Compound; Case; Functional; Remark; ⁹¹Zr quadrupole coupling constant CQ [MHz]; N↑ − N↓ in the atom's Voronoi cell [electrons]
monoclinic ZrO2; nitrogen incorporated on the oxygen sublattice complexed with nitrogen incorporated on the oxygen sublattice (N_{O}–N_{O}), charge +2, spin 1, on the O site with 3 Zr at a mean 2.09 Å and the O site with 3 Zr at a mean 2.09 Å, about C1 symmetry, nucleus: Zr with 6 O at 2.08 to 2.26 Å and 1 N at 2.29 Å, 3.04 Å from the atom with the most spin; r²SCAN on HSE06 geometries; the ground state is unsure; -31.1; 0.039